DFT results

When a 2D sheet of Hf2ZrSeS5 is calculated with r2SCAN (remark: doubtful: it includes the strain energy of another functional's geometry), the alloy formation energy referenced to the corresponding Hf3SeS5 and Zr3SeS5 sheets is 0.446 meV atom⁻¹.